Calculated properties

Compound  Symmetry  System  Theory  Result  measured
MoF3  I4/mmm  -  r2SCAN  maximum local moment m_max 1.17 μ_B; magnetization 0.00 T; energy advantage of parallel spin alignment over the best alternative arrangement -164 meV per magnetic atom  MoF3 (rhombohedral VF3 type, R-3c): ordered moment = 3 μB (for Mo, approximate, neutron diffraction)
orthorhombic chromium monoboride  -  -  r2SCAN  maximum local moment m_max 0.52 μ_B; absolute value of the spin polarization at EF 0.0 %  -
manganese technetium iodide (MnTcI6)  P312, no. 149  double counting: following, kelvin: 600  PBEsol+DMFT at 600 K with no U on the anions  percentage of magnetic-ion-derived states at the poorer edge of the DMFT gap Eg, reported as 0 if Eg is zero or set by a wide band 16 %  -
zirconium vanadium germanide (ZrVGe)  I4/mmm, no. 139  -  r2SCAN  D_calc 6.94 g/cm^3; energy above the convex hull of competing phases -87 meV/atom; cohesive energy of the solid 5.50 eV/atom; density of states at the Fermi level 0.34 per eV per atom  -